Computed values

TaNi2Al5 (space group I4/mmm), compare: mixture; BEEF-vdW against the same mixture relaxed again; BEEF-vdW energy relative to the mixture of competing phases: 37 meV per atom
kravtsovite (PdAg2S), compare: mixture; BEEF-vdW against the same mixture relaxed again; BEEF-vdW energy relative to the mixture of competing phases: 35 meV per atom